{"formula": "wurtzite AlN", "sg": "P63mc", "case": "Ge on Al's site next to a vacancy of N, charge +1, spin 1/2, about Cs symmetry, nucleus: N with 4 Al at 1.86 to 1.90 Å, 4.77 Å from the atom with the most spin, mean of 2 alike", "xc": "HSE06", "isotropic hyperfine parameter A_iso of ¹⁴N [MHz]": 13.8, "dipolar hyperfine coupling T of ¹⁴N (A∥ = A_iso + 2T) [MHz]": 2.11, "¹⁴N NQCC [MHz]": 0.14, "ηQ": 0.34, "net unpaired spin inside the atomic Voronoi polyhedron [electrons]": 0.045, "atomic s spin population ρs (PAW sphere) [electrons]": 0.005}
{"formula": "gallium nitride", "case": "Zn_{Ga}–Zn_{Ga} complex, charge 0, spin 1, about Cs symmetry, nucleus: N with 2 Ga at 1.93 Å and 2 Zn at 2.06 Å, with the most spin", "xc": "DD-PBE0 on HSE06 geometries", "remark": "probably depends on the cell's size", "isotropic hyperfine parameter A_iso of ¹⁴N [MHz]": 8.59, "dipolar hyperfine coupling T of ¹⁴N (A∥ = A_iso + 2T) [MHz]": 10.7, "¹⁴N NQCC [MHz]": 2.98, "net unpaired spin inside the atomic Voronoi polyhedron [electrons]": 0.550}